Q: What does rev-vdW-DF2 give for a 6-layer stack of BN in Ab Bc Ab Ca Ab Bc stacking (site letters run upward through the stack, cations lowercase and anions uppercase) (remark: not checked against measurements)?
A: The absolute VBM position (referenced to the vacuum above) is -5.814 eV and the E$_{CBM}$ − E$_{vac}$ (top side) is -1.651 eV.